With SevenNet-0 (machine-learned potential), we obtain for C2GeSi7 in R3m a lowest zone-centre optic mode frequency (negative when imaginary) of 64.57 cm^-1.